HSE06 on r2SCAN geometries run on amorphous In-Zn oxide (In:Zn = 2:1), O atom (bonded to 1 In and 3 Zn; to 2 In and 2 Zn without the defect; 3.47 Å from the defect) at an O vacancy (charge 0; the missing O was bonded to 3 In; nearest metals In at 1.7 Å, In at 2.3 Å, In at 2.5 Å, In at 3.0 Å and In at 3.2 Å) (remark: such values missed their lab check; a learned potential made the glass; the structure isn't a minimum in HSE06) finished: nuclear quadrupole coupling constant C_Q of ¹⁷O = 4.55 MHz
r2SCAN ΔSCF on r2SCAN+rVV10 geometries run on bare (010) face of beta-Ga2O3, surface Ga atom (bonded to 3 O, and to I of the adsorbate; 0.1 Å below the adsorbate-free surface's top heavy atom; one of 2 alike) beside reacted SiH2I2 (split into SiH2 (on O) and 2 × I (on Ga)), surface coverage 0.73 nm⁻² (remark: its lab check passed, but had no case like this; the surface is metastable, as it has a lower form; other products may be lower) finished: ΔBE(Ga 2p3/2) vs. the substrate peak = 0.43 eV, Ga 2p3/2 BE shift from the substrate line (initial-state part only) = 0.74 eV, screening component of the substrate-referenced gallium 2p3/2 binding-energy shift = -0.31 eV